Relaxed structures from a DFT study of interstitial Cu at the Ga core of the 30° Shockley partial in GaSb (F-43m)

They can include metastable forms and reference structures, such as a clean host or a free molecule. Learned potentials proposed many of the starting structures, and made any amorphous part.

The defect in the dipole's cell (CuGa288Sb288, charge -1), relaxed in r2SCAN:
577
Lattice="23.1983 -21.2788 1.0439 21.9976 21.2788 -0.9209 0 0 17.3492" pbc="T T T"
Sb 13.518 10.179 -0.386
Ga 31.073 11.068 -0.311
Sb 18.605 6.635 -0.19
Sb 26.128 6.626 -0.164
Ga 21.113 7.511 -0.157
Ga 28.62 7.509 -0.226
Sb 21.088 10.167 -0.17
Sb 28.591 10.158 -0.226
Ga 23.592 11.047 -0.166
Ga 16.042 11.053 -0.24
Sb 16.074 13.72 -0.214
Ga 26.093 14.589 -0.162
Sb 23.709 3.084 -0.074
Ga 18.673 3.981 -0.113
Ga 26.198 3.974 -0.108
Sb 23.595 13.703 -0.129
Ga 18.596 14.597 -0.137
Sb 26.122 17.243 -0.08
Sb 18.659 17.255 -0.045
Ga 21.182 18.155 -0.019
Ga 16.462 0.448 0.07
Ga 23.828 0.432 0.05
Ga 29.043 -3.094 0.238
Sb 14.02 -0.485 0.169
Ga 14.038 -3.144 0.317
Sb 34.215 -3.88 0.41
Ga 11.609 -6.822 0.506
Ga 34.203 -6.565 0.531
Sb 11.627 -4.211 0.515
Sb 9.079 -7.581 0.642
Ga 6.61 -3.132 0.776
Ga 36.752 -3.048 0.923
Sb 6.648 -0.457 0.935
Ga 4.212 0.478 1.043
Sb 44.603 -0.459 1.177
Ga 42.132 0.45 1.237
Sb 4.559 3.117 1.286
Sb 36.945 -0.397 1.366
Ga 7.115 3.983 1.355
Sb 7.178 6.644 1.467
Ga 37.32 4.07 1.608
Sb 37.355 6.706 1.652
Ga 9.716 7.497 1.688
Sb 12.365 3.039 1.841
Sb 34.831 3.247 1.806
Ga 32.358 7.568 1.796
Sb 32.341 10.205 1.828
Ga 12.254 11.092 1.757
Sb 14.811 6.631 1.869
Sb 29.884 6.642 1.932
Sb 17.314 10.174 1.94
Sb 10.366 -0.672 2.015
Ga 14.865 3.97 1.97
Ga 29.94 3.989 1.992
Sb 22.373 6.625 2.02
Ga 17.327 7.514 1.965
Ga 24.872 7.506 2.007
Sb 24.842 10.159 1.998
Ga 27.339 11.039 1.953
Ga 19.827 11.053 1.998
Sb 19.844 13.712 2.033
Sb 27.333 13.688 1.986
Sb 32.525 -0.429 2.088
Sb 19.945 3.09 2.077
Sb 27.461 3.091 2.062
Ga 22.443 3.971 2.084
Ga 22.353 14.597 2.052
Sb 22.404 17.254 2.141
Ga 24.91 18.152 2.117
Sb 25.132 -0.455 2.208
Ga 20.099 0.442 2.248
Ga 27.62 0.438 2.156
Ga 22.764 -17.265 2.336
Sb 17.613 -0.451 2.299
Ga 12.738 0.438 2.286
Sb 20.262 -18.165 2.371
Sb 22.832 -14.611 2.42
Ga 25.344 -13.728 2.431
Ga 22.831 -6.642 2.435
Sb 22.766 -3.989 2.366
Sb 30.317 -3.982 2.448
Ga 17.753 -3.103 2.401
Ga 25.265 -3.107 2.365
Ga 17.851 -13.702 2.489
Sb 17.853 -11.056 2.518
Sb 25.367 -11.071 2.461
Ga 20.352 -10.175 2.467
Ga 27.882 -10.193 2.509
Sb 20.329 -7.523 2.454
Sb 27.875 -7.532 2.483
Ga 15.315 -6.66 2.542
Sb 15.273 -4.009 2.493
Ga 32.808 -3.047 2.478
Ga 30.39 -6.642 2.561
Ga 10.337 -3.259 2.623
Ga 34.822 0.717 2.555
Sb 32.941 -11.1 2.677
Ga 12.848 -10.216 2.661
Sb 12.834 -7.576 2.697
Sb 35.483 -7.503 2.73
Ga 7.826 -6.713 2.829
Sb 7.843 -4.073 2.89
Ga 38.012 -6.66 2.991
Ga 8.104 0.454 2.994
Sb 38.063 -3.991 3.06
Ga 40.618 -3.123 3.181
Sb 3.049 -0.46 3.218
Ga 0.577 0.456 3.283
Sb 40.901 -0.468 3.394
Ga 38.441 0.417 3.427
Sb 8.425 3.07 3.509
Sb 38.537 3.097 3.722
Ga 36.112 7.566 3.843
Ga 10.994 3.878 3.937
Sb 10.993 6.57 3.888
Ga 33.623 4.175 3.977
Sb 33.591 6.782 3.977
Ga 13.511 7.496 4.012
Sb 13.52 10.177 3.951
Ga 31.092 11.056 4.023
Sb 31.205 3.106 4.144
Sb 18.598 6.628 4.15
Ga 28.631 7.52 4.109
Sb 28.597 10.17 4.11
Ga 16.04 11.056 4.098
Sb 16.068 13.726 4.128
Ga 31.275 0.43 4.246
Sb 16.154 3.088 4.181
Ga 18.666 3.971 4.228
Ga 26.201 3.973 4.227
Sb 26.139 6.626 4.171
Ga 21.107 7.508 4.182
Sb 21.088 10.166 4.167
Ga 23.593 11.05 4.171
Sb 23.606 13.707 4.206
Ga 18.59 14.599 4.208
Ga 26.109 14.595 4.174
Sb 23.714 3.086 4.26
Sb 18.644 17.258 4.307
Sb 26.158 17.253 4.252
Ga 21.163 18.155 4.325
Sb 21.397 -0.452 4.4
Sb 28.811 -0.451 4.379
Ga 16.294 0.445 4.439
Ga 23.881 0.436 4.372
Sb 23.992 -18.163 4.497
Ga 26.514 -17.266 4.509
Ga 21.508 -3.104 4.528
Ga 19.025 -17.268 4.56
Sb 19.082 -14.612 4.637
Sb 26.593 -14.61 4.601
Ga 21.584 -13.724 4.599
Sb 21.598 -11.067 4.632
Ga 24.105 -10.186 4.628
Sb 24.087 -7.53 4.612
Ga 26.598 -6.654 4.638
Ga 19.076 -6.644 4.626
Sb 19.018 -3.993 4.565
Sb 26.533 -3.998 4.557
Ga 29.033 -3.098 4.589
Sb 13.797 -0.481 4.562
Ga 29.118 -13.731 4.671
Sb 29.154 -11.066 4.69
Ga 16.606 -10.179 4.7
Sb 16.584 -7.533 4.694
Sb 34.187 -3.91 4.701
Ga 14.012 -3.126 4.659
Sb 14.119 -11.082 4.794
Ga 31.681 -10.185 4.821
Sb 31.695 -7.502 4.759
Ga 11.546 -6.648 4.852
Ga 34.239 -6.634 4.895
Sb 11.524 -3.981 4.868
Sb 9.073 -7.576 4.98
Ga 6.669 -3.143 5.105
Ga 34.957 0.777 5.06
Sb 6.915 -0.48 5.21
Ga 36.905 -3.112 5.275
Ga 4.417 0.452 5.334
Sb 44.507 -0.456 5.551
Ga 42.032 0.458 5.634
Sb 4.587 3.108 5.613
Cu 34.964 -1.61 5.748
Sb 37.304 -0.421 5.703
Ga 7.129 3.975 5.675
Sb 7.19 6.64 5.793
Ga 37.346 4.061 5.916
Sb 37.363 6.699 5.988
Ga 9.723 7.494 6.02
Sb 34.869 3.209 6.078
Ga 12.258 11.081 6.098
Sb 12.325 3.023 6.195
Sb 14.799 6.617 6.213
Ga 32.351 7.577 6.18
Sb 32.339 10.211 6.186
Ga 14.844 3.95 6.316
Ga 29.931 3.988 6.297
Sb 29.879 6.641 6.272
Ga 17.317 7.505 6.303
Ga 24.874 7.504 6.339
Sb 17.312 10.168 6.275
Sb 24.841 10.157 6.334
Ga 19.827 11.047 6.334
Ga 27.337 11.034 6.292
Sb 27.326 13.682 6.331
Sb 32.699 -0.381 6.383
Sb 19.951 3.09 6.412
Sb 27.453 3.091 6.403
Ga 22.447 3.971 6.42
Sb 22.376 6.625 6.354
Sb 19.85 13.706 6.367
Ga 22.358 14.596 6.383
Ga 24.921 18.158 6.439
Ga 20.124 0.441 6.543
Ga 27.579 0.439 6.543
Sb 22.415 17.253 6.467
Sb 17.645 -0.456 6.569
Sb 25.102 -0.459 6.574
Sb 20.243 -18.159 6.718
Ga 22.753 -17.264 6.679
Sb 22.763 -3.991 6.711
Ga 17.756 -3.107 6.724
Ga 25.263 -3.11 6.71
Sb 22.825 -14.609 6.761
Ga 17.857 -13.704 6.823
Ga 25.337 -13.721 6.77
Sb 25.367 -11.065 6.799
Ga 20.352 -10.176 6.808
Ga 27.884 -10.188 6.849
Sb 20.326 -7.524 6.798
Sb 27.881 -7.527 6.82
Ga 22.828 -6.644 6.777
Sb 15.277 -4.015 6.812
Sb 30.336 -3.974 6.792
Ga 12.575 0.427 6.784
Sb 17.854 -11.057 6.859
Ga 15.321 -6.664 6.867
Ga 30.4 -6.638 6.904
Ga 32.846 -3.063 6.851
Sb 32.943 -11.104 7.015
Ga 12.848 -10.22 6.962
Sb 12.838 -7.582 6.962
Sb 35.49 -7.515 7.108
Ga 10.306 -3.254 7.146
Ga 7.819 -6.724 7.173
Ga 38.019 -6.663 7.345
Sb 7.818 -4.086 7.263
Sb 38.076 -3.998 7.48
Ga 40.61 -3.11 7.537
Sb 3.105 -0.452 7.475
Ga 7.933 0.478 7.499
Ga 0.631 0.458 7.559
Sb 10.29 -0.665 7.761
Sb 40.771 -0.443 7.8
Sb 8.387 3.088 7.862
Ga 38.302 0.53 8.012
Sb 38.515 3.176 8.096
Sb 10.985 6.574 8.23
Ga 36.109 7.569 8.179
Ga 10.972 3.887 8.288
Ga 33.629 4.01 8.313
Sb 33.627 6.666 8.299
Sb 13.523 10.173 8.293
Ga 13.506 7.495 8.354
Sb 28.591 10.156 8.448
Ga 16.046 11.047 8.436
Ga 31.073 11.067 8.362
Sb 16.173 3.085 8.514
Sb 31.168 3.12 8.475
Sb 18.605 6.635 8.485
Sb 26.128 6.625 8.511
Ga 21.113 7.511 8.518
Ga 28.62 7.506 8.45
Sb 21.087 10.167 8.505
Ga 23.592 11.048 8.508
Sb 16.081 13.713 8.468
Sb 23.595 13.703 8.546
Ga 18.601 14.597 8.539
Ga 26.093 14.589 8.512
Ga 31.413 0.481 8.596
Sb 23.709 3.084 8.6
Ga 18.672 3.981 8.561
Ga 26.198 3.974 8.569
Sb 26.121 17.244 8.594
Sb 18.672 17.255 8.636
Sb 21.343 -0.452 8.75
Sb 28.919 -0.449 8.677
Ga 16.461 0.448 8.745
Ga 23.831 0.432 8.724
Ga 21.19 18.156 8.657
Sb 24.004 -18.161 8.825
Ga 26.526 -17.267 8.834
Sb 14.019 -0.485 8.844
Ga 19.028 -17.254 8.913
Sb 26.598 -14.61 8.93
Ga 21.584 -13.719 8.94
Sb 24.096 -7.526 8.949
Sb 19.002 -3.989 8.905
Sb 26.547 -3.99 8.895
Ga 21.494 -3.103 8.867
Ga 29.054 -3.099 8.937
Sb 19.081 -14.601 8.982
Ga 29.126 -13.741 9.002
Sb 21.603 -11.064 8.97
Sb 29.157 -11.073 9.026
Ga 16.593 -10.184 9.038
Ga 24.11 -10.182 8.967
Sb 16.567 -7.534 9.035
Ga 19.061 -6.642 8.966
Ga 26.607 -6.647 8.974
Ga 14.037 -3.144 8.991
Sb 14.095 -11.063 9.131
Sb 31.69 -7.508 9.101
Sb 34.232 -3.885 9.097
Ga 31.681 -10.187 9.158
Ga 11.609 -6.823 9.179
Ga 34.207 -6.571 9.222
Sb 11.626 -4.212 9.189
Sb 9.079 -7.582 9.316
Ga 6.609 -3.132 9.451
Ga 36.772 -3.04 9.623
Sb 6.648 -0.457 9.609
Ga 4.212 0.478 9.717
Sb 44.602 -0.458 9.854
Ga 42.13 0.452 9.922
Sb 4.56 3.117 9.96
Ga 7.115 3.982 10.028
Sb 36.936 -0.392 10.096
Sb 7.179 6.644 10.142
Ga 37.314 4.076 10.305
Sb 37.353 6.71 10.335
Ga 9.717 7.497 10.362
Ga 12.256 11.092 10.432
Sb 12.366 3.037 10.515
Sb 34.834 3.226 10.504
Sb 14.812 6.629 10.546
Ga 32.359 7.565 10.47
Sb 32.341 10.203 10.5
Ga 14.866 3.969 10.646
Sb 29.886 6.637 10.606
Ga 17.327 7.512 10.641
Sb 17.315 10.172 10.617
Ga 27.339 11.039 10.626
Sb 10.366 -0.672 10.689
Sb 27.46 3.089 10.737
Ga 29.941 3.982 10.676
Sb 22.373 6.625 10.694
Ga 24.872 7.506 10.682
Sb 24.842 10.159 10.672
Ga 19.828 11.052 10.673
Sb 19.845 13.711 10.71
Sb 27.332 13.689 10.66
Ga 22.354 14.597 10.727
Sb 32.537 -0.442 10.815
Ga 27.624 0.436 10.833
Sb 19.945 3.09 10.752
Ga 22.443 3.972 10.758
Sb 22.407 17.253 10.818
Ga 24.912 18.152 10.793
Sb 25.134 -0.456 10.88
Ga 20.098 0.442 10.921
Ga 22.766 -17.264 11.012
Sb 22.766 -3.989 11.042
Ga 25.266 -3.108 11.044
Sb 17.612 -0.451 10.973
Ga 12.738 0.437 10.961
Sb 20.263 -18.163 11.052
Sb 22.833 -14.61 11.096
Ga 25.345 -13.727 11.106
Sb 25.368 -11.07 11.137
Ga 20.352 -10.175 11.143
Sb 20.329 -7.523 11.129
Ga 22.83 -6.642 11.11
Sb 30.35 -3.982 11.139
Ga 17.751 -3.103 11.075
Ga 17.85 -13.701 11.168
Sb 17.853 -11.055 11.194
Ga 27.884 -10.192 11.184
Sb 27.876 -7.532 11.159
Ga 15.314 -6.661 11.216
Ga 30.39 -6.642 11.244
Sb 15.272 -4.01 11.167
Ga 32.86 -3.064 11.198
Ga 12.848 -10.217 11.335
Ga 10.337 -3.259 11.297
Ga 34.816 0.718 11.344
Sb 32.943 -11.102 11.352
Sb 12.834 -7.577 11.371
Sb 35.481 -7.505 11.42
Ga 7.826 -6.713 11.503
Sb 7.842 -4.073 11.564
Ga 38.012 -6.656 11.664
Ga 8.104 0.454 11.668
Sb 38.073 -3.994 11.757
Ga 40.619 -3.123 11.853
Sb 3.052 -0.46 11.892
Ga 0.581 0.456 11.957
Sb 40.895 -0.468 12.072
Ga 38.432 0.402 12.183
Sb 8.426 3.07 12.182
Sb 38.539 3.092 12.406
Ga 36.107 7.572 12.523
Ga 10.995 3.878 12.61
Sb 10.994 6.569 12.562
Sb 13.52 10.177 12.627
Ga 33.621 4.178 12.66
Sb 33.588 6.784 12.652
Ga 13.512 7.497 12.687
Ga 31.092 11.056 12.695
Sb 31.207 3.097 12.824
Sb 18.599 6.628 12.825
Sb 26.139 6.627 12.844
Ga 28.631 7.521 12.781
Sb 21.088 10.165 12.842
Sb 28.597 10.17 12.783
Ga 23.593 11.05 12.846
Ga 16.039 11.058 12.773
Sb 16.064 13.726 12.803
Ga 26.109 14.595 12.848
Sb 16.155 3.088 12.856
Sb 23.713 3.087 12.934
Ga 18.666 3.971 12.904
Ga 26.2 3.973 12.902
Ga 21.107 7.508 12.857
Sb 23.606 13.707 12.882
Ga 18.586 14.598 12.882
Sb 26.159 17.253 12.929
Ga 23.88 0.437 13.044
Ga 31.269 0.417 12.976
Sb 18.643 17.256 12.981
Ga 21.162 18.153 13
Sb 21.396 -0.452 13.073
Sb 28.804 -0.455 13.056
Ga 16.295 0.444 13.114
Sb 23.994 -18.162 13.172
Ga 19.021 -17.266 13.239
Ga 26.517 -17.265 13.184
Sb 19.015 -3.992 13.239
Sb 26.539 -3.997 13.232
Ga 21.505 -3.103 13.202
Sb 13.798 -0.482 13.236
Sb 19.084 -14.61 13.315
Sb 26.594 -14.609 13.277
Ga 21.584 -13.722 13.274
Ga 29.12 -13.731 13.345
Sb 21.598 -11.066 13.307
Ga 24.106 -10.185 13.303
Sb 24.087 -7.529 13.287
Ga 26.597 -6.652 13.313
Ga 19.076 -6.643 13.301
Ga 14.011 -3.126 13.333
Ga 29.043 -3.101 13.27
Sb 29.156 -11.066 13.365
Ga 16.605 -10.178 13.375
Sb 16.583 -7.532 13.369
Sb 31.698 -7.505 13.434
Sb 34.25 -3.883 13.43
Sb 14.117 -11.078 13.47
Ga 31.682 -10.183 13.495
Ga 11.546 -6.648 13.526
Ga 34.217 -6.568 13.547
Sb 11.523 -3.981 13.542
Sb 9.073 -7.576 13.653
Ga 6.67 -3.143 13.781
Ga 36.815 -3.083 13.929
Sb 6.916 -0.48 13.886
Ga 34.902 0.706 13.855
Ga 4.418 0.453 14.009
Sb 44.515 -0.458 14.224
Ga 42.041 0.453 14.303
Sb 4.588 3.109 14.288
Ga 7.13 3.975 14.349
Sb 37.186 -0.461 14.359
Sb 7.19 6.641 14.468
Ga 37.343 4.071 14.587
Sb 34.875 3.206 14.744
Sb 37.364 6.706 14.663
Ga 9.724 7.496 14.693
Ga 12.255 11.095 14.768
Sb 12.326 3.022 14.869
Sb 14.799 6.617 14.887
Sb 29.877 6.646 14.945
Ga 32.348 7.583 14.853
Sb 32.338 10.217 14.86
Ga 14.845 3.95 14.991
Ga 29.93 3.994 14.967
Sb 22.376 6.625 15.029
Ga 17.317 7.507 14.978
Ga 24.875 7.504 15.014
Sb 17.31 10.169 14.95
Sb 24.841 10.157 15.008
Ga 19.826 11.047 15.009
Ga 27.338 11.034 14.966
Sb 19.848 13.706 15.041
Sb 27.327 13.682 15.005
Sb 32.743 -0.376 15.067
Sb 19.952 3.09 15.087
Sb 27.452 3.092 15.077
Ga 22.448 3.972 15.095
Ga 22.357 14.596 15.058
Sb 22.413 17.253 15.143
Ga 24.92 18.158 15.115
Sb 17.646 -0.456 15.243
Sb 25.095 -0.458 15.248
Ga 20.125 0.442 15.218
Ga 27.569 0.439 15.214
Sb 20.246 -18.163 15.391
Ga 22.754 -17.264 15.353
Sb 22.827 -14.609 15.435
Ga 25.338 -13.719 15.445
Sb 22.761 -3.991 15.383
Ga 17.755 -3.107 15.399
Ga 25.258 -3.109 15.379
Ga 17.856 -13.699 15.498
Sb 17.855 -11.053 15.533
Sb 25.368 -11.063 15.473
Ga 20.353 -10.174 15.482
Ga 27.886 -10.183 15.523
Sb 20.326 -7.523 15.473
Sb 27.885 -7.521 15.494
Ga 15.321 -6.663 15.542
Ga 22.827 -6.643 15.452
Sb 15.277 -4.014 15.487
Sb 30.369 -3.958 15.465
Ga 32.879 -3.012 15.506
Ga 12.576 0.426 15.459
Ga 12.847 -10.216 15.637
Sb 12.838 -7.579 15.637
Ga 30.402 -6.624 15.571
Sb 32.943 -11.103 15.688
Sb 35.474 -7.503 15.757
Ga 7.82 -6.725 15.847
Ga 10.306 -3.254 15.821
Sb 7.819 -4.087 15.938
Ga 38.002 -6.654 16.012
Sb 38.048 -3.989 16.119
Ga 40.59 -3.116 16.203
Sb 3.108 -0.452 16.151
Ga 0.634 0.457 16.232
Ga 7.933 0.478 16.175
Sb 10.29 -0.665 16.437
Sb 40.779 -0.452 16.465
Sb 8.387 3.088 16.539
Ga 38.303 0.496 16.59
Sb 38.513 3.151 16.75
Sb 10.984 6.576 16.904
Ga 36.108 7.575 16.851
Ga 10.973 3.888 16.961
Ga 33.632 4.025 16.953
Sb 33.623 6.678 16.973
Ga 13.505 7.499 17.026
Sb 31.17 3.134 17.144
Ga 31.393 0.495 17.197
Sb 16.173 3.085 17.189
Sb 28.909 -0.443 17.35
Sb 21.341 -0.452 17.425
Sb 24.005 -18.162 17.5
Ga 26.526 -17.267 17.509
Ga 21.494 -3.103 17.541
Ga 19.02 -17.262 17.581
Sb 26.598 -14.61 17.604
Ga 21.582 -13.721 17.614
Sb 21.602 -11.066 17.644
Ga 24.109 -10.183 17.641
Sb 24.096 -7.527 17.623
Ga 19.062 -6.641 17.641
Ga 26.606 -6.646 17.647
Sb 19.002 -3.989 17.579
Sb 26.54 -3.989 17.562
Sb 19.079 -14.606 17.654
Ga 29.126 -13.74 17.676
Sb 29.156 -11.073 17.7
Ga 16.594 -10.182 17.712
Sb 16.567 -7.533 17.709
Sb 14.095 -11.058 17.806
Ga 31.679 -10.186 17.83
Sb 31.689 -7.506 17.769
